NaCeTiO$_4$ in P4/nmm was studied in r²SCAN+U, where its electrons per atom (filled shells, Ce 5d) equals 1.2, its band centre from the valence band top (filled shells, Ce 5d) equals -4.94 eV, its electrons per atom (filled shells, Ce 4f) equals 1.2, its band centre from the valence band top (filled shells, Ce 4f) equals -0.59 eV, its electrons per atom (filled shells, Ti 3d) equals 2.0 and its band centre from the valence band top (filled shells, Ti 3d) equals -5.86 eV.